CH3CHCH2* → CH3CHCH* + H* on Al/Sc-terminated Al3Sc(111) by harmonic transition-state theory on RPBE//rev-vdW-DF2 -> log₁₀ of the forward rate constant kf (s⁻¹) at 200 °C 4.4, log₁₀ of the forward rate constant kf (s⁻¹) at 300 °C 5.9, log₁₀ of the forward rate constant kf (s⁻¹) at 400 °C 7.1, 300 °C reverse rate constant per site at unit coverages, log10(k/s⁻¹) 3.7, common logarithm of the reaction probability per molecule striking the surface from the gas at 300 °C -12.1
O-covered Ir(111) (0.25 ML, fcc sites, 2×2), surface O atom (bonded to 3 Ir, and to Al of the adsorbate; 0.1 Å above the adsorbate-free surface's top heavy atom) beside intact adsorbed AlEt3, coverage 0.98 per nm² by r2SCAN on r2SCAN+rVV10 geometries (remark: at best metastable, as a reacted form is lower) -> ground-state Bader charge of O -1.11 e, Bader charge of O with the core hole (hole charge included) -0.79 e
otherwise H-covered Si(001)-2×1, reaction Si2H6(g) → SiH3* + SiH3* (dissociative adsorption) at the two atoms of one dimer (bare Si and bare Si), 2.36 nm² cell by HSE06-D3(BJ)//r2SCAN+rVV10 with a ωB97M-V cluster correction (remark: r2SCAN+rVV10 missed its lab check on barriers) -> Ea (relative to the adsorbed state) 0.77 eV, TS energy vs. separated reactants 0.21 eV, reverse reaction barrier 3.00 eV, overall reaction barrier, maximum energy rise from any state to a subsequent state 0.77 eV
the reaction AlFI* → AlI* + F* on Al/Ni-terminated NiAl(110) by optB88-vdW//rev-vdW-DF2 (remark: the same calculation in rev-vdW-DF2 missed its lab check) -> activation energy from the adsorbed reactant 0.74 eV
isolated Ne⁰–As⁰ atom pair, lowest electronic state found by scalar-relativistic r2SCAN -> highest occupied one-electron energy level at an internuclear separation of 0.45 Å -5.20 eV, highest occupied one-electron energy level at an internuclear separation of 0.5 Å -5.23 eV, highest occupied one-electron energy level at an internuclear separation of 0.6 Å -4.43 eV, highest occupied one-electron energy level at an internuclear separation of 0.7 Å -4.57 eV, highest occupied one-electron energy level at an internuclear separation of 0.8 Å -3.98 eV, highest occupied one-electron energy level at an internuclear separation of 0.9 Å -3.77 eV
MgCl2(10-14), reaction Mg(N2H4)* + 2 Cl* → Mg vacancy + MgCl2(N2H4)(g) at a top Mg atom (originally bonded to 5 Cl), 1.56 nm² cell by r2SCAN+rVV10 (remark: not checked against measurements) -> E_des(etch product) 3.19 eV
amorphous InGaZnO_x (In/Ga/Zn molar ratio 1/1/2), Ga atom (bonded to 4 O at 1.80 to 1.88 Å), defect-free, quenched sample 4 by r²SCAN (remark: such values missed their lab check; a learned potential made the glass) -> C_Q(⁷¹Ga) -13.7 MHz, quadrupolar asymmetry 0.83
gas-phase reaction AsMe2(SiH3) → AsMe2 + SiH3 by PBE0-D3(BJ) -> As-Si bond length to the leaving ligand in the reactant 2.357 Å, total WMBO to the leaving ligand 0.99, compliance-based force constant of the bond that breaks 165 N/m, net charge on the dissociating ligand in the undissociated reactant from Bader analysis 0.36 e, vertical electronic dissociation energy (unrelaxed fragments) 272 kJ/mol
Sn-doped Pbcn HfO2 (12.5 cat.% Sn), stress-free, one quasi-random Hf28Sn4O64 cell by r2SCAN+rVV10 -> effective coordination number around Sn 5.9, average bond length lav of Sn 2.066 Å, effective coordination number around Hf 5.8, average bond length lav of Hf 2.081 Å, effective coordination number around O 2.9, average bond length lav of O 2.079 Å
CH3N(CH3)CH2CHNCH3 adsorbate on CoSi2(111), Si-terminated by detailed balance with unit sticking on r2SCAN+rVV10//rev-vdW-DF2 (remark: the same calculation in rev-vdW-DF2 missed its lab check on binding energies) -> log10 of the desorption rate constant in s⁻¹ at 200 °C -5.2, log10 of the desorption rate constant in s⁻¹ at 300 °C -0.9, log10 of the desorption rate constant in s⁻¹ at 400 °C 2.2
fluorinated bixbyite In2O3(111), with 3.4 F per nm², reaction In(NH3)* + NH3(g) → In(NH3)2* at a top In atom (originally bonded to 3 O and 3 F), 1.78 nm² cell by HSE06-D3(BJ)//r2SCAN+rVV10 (remark: not checked against measurements; a state may be metastable) -> ΔE_rxn for the ligand-uptake step 0.95 eV
reaction Si(CH3)2(N(C(CH3)(NCH3))(CH3))* → Me-amd* + Si(CH3)2* on Ru(0001), Me-amd: N,N'-dimethylacetamidinate by rev-vdW-DF2 (remark: this method missed its lab check) -> activation energy from the adsorbed reactant 0.41 eV
a-HfO2 on a-In3GaZn2O8, O atom (bonded to 1 Ga at 1.80 Å, 1 Zn at 1.95 Å and 1 In at 2.14 Å; 3.0 Å from the defect's centre; 1.7 Å into the amorphous In3GaZn2O8 from the interface) at an O vacancy with added F (charge +1; 0.6 Å into the amorphous In3GaZn2O8 from the interface) in a stack by HSE06 (remark: one small model of the interface; includes a wider rearrangement of the stack) -> ground-state IAO charge of O -0.95 e
monoclinic gallium(III) oxide, tellurium at the oxygen position (TeO), on the O site with 3 Ga neighbours at a mean 1.91 Å, net spin 0 μB at charge +6 and 1 μB at charge +5, in a metastable form at charge +6 by r²SCAN (remark: it has rearranged away from the named sites; the same atoms are lower as another defect; one charge is never the lowest (negative U); an unsure charge correction; such energies were too low in their lab check) -> Eem^vert (e⁻ capture, initial q = +6) 0.97 eV
amorphous SiO2 with 4.1 OH per 100 Å² of surface, reaction O-H* + HfCp2Me2 → O-Hf(C5H5)2Me* + CH4 (HfCp2Me2 = bis(cyclopentadienyl)dimethylhafnium) at a full inhibitor layer of (dimethylamino)trimethylsilane (bound by SiMe3(NMe2) + H* → SiC3H9* + C2H7N; 2.8 per nm²), 1.45 nm² cell, gas at 10 Pa by transition-state theory on optB88-vdW//r2SCAN+rVV10 (remark: not checked against measurements; an upper limit; from a constrained structure, not a true saddle; one patch of a glass that a learned potential made; the slab has a lower form; the true top may be higher; with estimated vibrations) -> Arrhenius activation energy Ea with the adsorbed state as initial state, T = 250 °C 2.49 eV, log10(k/s⁻¹) from the adsorbed state at 250 °C -12.0, log10 of the reaction probability per surface collision at 250 °C -23.2
Pt(111) (clean surface), O atom (in CO; bonded to C) of the adsorbed product of the step Mo(CO)6 → Mo(CO)5* + CO*, coverage 0.94 per nm² by r2SCAN on r2SCAN+rVV10 geometries (remark: the program warned about the relaxation's electronic state; the product may have lower forms) -> ground-state Bader charge of O -1.07 e, Bader charge of O with the core hole (hole charge included) -0.71 e, adsorbate Bader electron gain in the core-hole state (overstates charge transfer) 0.90
YNi4As2 (P42/mnm), r2SCAN structure by PBEsol -> ballistic conductance per unit area across the (001) plane 0.552 ×10¹⁵ S/m², ballistic conductance per unit area across the (100) plane 0.362 ×10¹⁵ S/m², ballistic conductance per unit area across the (110) plane 0.366 ×10¹⁵ S/m², ballistic conductance per unit area across the (101) plane 0.524 ×10¹⁵ S/m², ballistic conductance per unit area across the (111) plane 0.503 ×10¹⁵ S/m²
Cu2O(100) with a bridging OH density of 5.6 nm⁻², as a model of the native oxide on Cu, bis(ethylcyclopentadienyl)ruthenium adsorbed on a full inhibitor layer of butylphosphonic acid (bound by BuPO3H2 + OH* → PC4H10O3* + H2O; 5.6 per nm²), 1.43 nm² cell by r2SCAN+rVV10 (remark: not checked against measurements; crowded by its periodic images) -> molecular adsorption energy (negative if bound) -0.50 eV
an isolated pair of neutral F and Ir atoms, lowest electronic state found, spin-unrestricted by scalar-relativistic r2SCAN -> ⟨S²⟩ value at R = 0.5 Å 2.02, ⟨S²⟩ value at R = 0.6 Å 2.04, ⟨S²⟩ value at R = 0.7 Å 2.03, ⟨S²⟩ value at R = 0.8 Å 2.01, ⟨S²⟩ value at R = 0.9 Å 2.00, ⟨S²⟩ value at R = 1 Å 2.01
perovskite polymorph of SrTiO3, (001) film clamped to the lattice of SrIrO3, space group Ima2, pseudocubic axes a ≤ b by r2SCAN+rVV10 (remark: not checked against measurements; omits the quantum motion that keeps real SrTiO3 non-polar) -> mean polar displacement Δ_Ti along a 0.079 Å, b component of the average Ti polar displacement 0.079 Å, mean Ti polar displacement ⟨uc⟩ 0.000 Å
amorphous InGaZnO_x (In/Ga/Zn molar ratio 1/3/2), In atom (with a share of the trapped electrons; neighbours O at 2.12, 2.18, 2.38 and 2.42 Å; nearest metal Ga at 2.64 Å; 2.2 Å from the defect) at an O vacancy holding one H (charge -1; as H on metal; the missing O was bonded to 1 In and 3 Ga; nearest metals Ga at 1.8 Å, Ga at 2.2 Å, In at 2.2 Å, Ga at 2.4 Å and Ga at 3.0 Å) by r2SCAN ΔSCF (remark: not checked against measurements; a learned potential made the glass; metals trap two of the electrons, and in HSE06 such forms are almost never as stable as charge +1; includes a lasting rearrangement of the glass; without the cell's charged background, about 0.2 eV higher per unit of positive charge) -> In 3d core-level shift (CLS) from the mean In binding energy in the pristine film -0.32 eV
the gas-phase reaction WCl5(NH2) → WCl4(NH2) + Cl by PBE0-D3(BJ) -> W-Cl bond length to the leaving ligand in the reactant 2.311 Å, total WMBO to the leaving ligand 0.89, compliance-based force constant of the bond that breaks 212 N/m, net charge on the dissociating ligand in the undissociated reactant from Bader analysis -0.49 e, vertical electronic dissociation energy (unrelaxed fragments) 290 kJ/mol
Mo(321) slab with an Al(CH3) adsorbate layer, 1.11 nm² cell by optB88-vdW//rev-vdW-DF2 (remark: not checked against measurements) -> ΔEf per adsorbate at 10.8 nm^-2 vs. Al(s), CH4(g), H2(g), mean -0.66 eV, ΔEf per adsorbate at 11.7 nm^-2 vs. Al(s), CH4(g), H2(g), mean -0.49 eV, ΔEf per adsorbate at 12.6 nm^-2 vs. Al(s), CH4(g), H2(g), mean -0.32 eV
wurtzite AlN with Mg on 12.5% of the cation sites and Hf on 12.5% of the cation sites, stress-free, one quasi-random Al36Mg6Hf6N48 cell by LDA -> static k value perpendicular to the c-axis at fixed strain 8.97, low-frequency dielectric constant for E ∥ c, clamped cell 12.70